At the r2SCAN+rVV10 level, a top Cu atom (originally bonded to 3 Cl) carrying 1 PMe3 on CuCl(110) slab (periodic surface cell, 1.60 nm² in area) (remark: the whole slab distorted, so it may not be the real surface) shows a Bader charge of the Cu atom of 0.48 e, a total ligand charge from Bader analysis of 0.28 e, a Δz of the Cu atom (positive outward) of 0.68 Å, a bond length from the Cu atom to its nearest bonded surface atom of 2.29 Å and a remaining surface coordination of the Cu atom, ligands excluded of 3.